{"compound": "monoclinic HfO2", "system": "N(O)–N(O) center, 4-fold Hf-coordinated O site (mean distance 2.20 Å) and 4-fold Hf-coordinated O site (mean distance 2.20 Å), total magnetic moment 0 μB for q = 0 and 1 μB for q = -1, metastable configuration for q = 0", "method": "DD-r2SCAN", "remark": "one charge is never the lowest (negative U)", "mass-weighted displacement ΔQ between charge states 0 and -1 [amu^½ Å]": 4.80, "maximum atomic displacement between charge states 0 and -1 [angstrom]": 0.43}
{"compound": "4H-SiC", "system": "V(Si)–F(i) center, h configuration on the Si sublattice, M(q = 0) = 1 μ_B, M(q = -1) = 2 μ_B", "method": "DD-r2SCAN", "remark": "the spin is unsure; may be a broken-symmetry spin state", "mass-weighted displacement ΔQ between charge states 0 and -1 [amu^½ Å]": 1.31, "maximum atomic displacement between charge states 0 and -1 [angstrom]": 0.23}
{"compound": "beta-Si3N4", "space_group": "P63/m, hexagonal", "system": "Ta(i) defect, spin magnetic moments of 1 and 0 μB in charge states 0 and -1, respectively, metastable in charge state -1", "method": "HISS", "remark": "one charge is never the lowest (negative U)", "mass-weighted displacement ΔQ between charge states 0 and -1 [amu^½ Å]": 0.72, "maximum atomic displacement between charge states 0 and -1 [angstrom]": 0.05}
{"compound": "alpha-Al2O3", "space_group": "R-3c", "system": "Pb on Al's site, net spin 1 μB at charge 0 and 0 μB at charge -1", "method": "DFT-r2SCAN", "mass-weighted displacement ΔQ between charge states 0 and -1 [amu^½ Å]": 2.26, "maximum atomic displacement between charge states 0 and -1 [angstrom]": 0.13}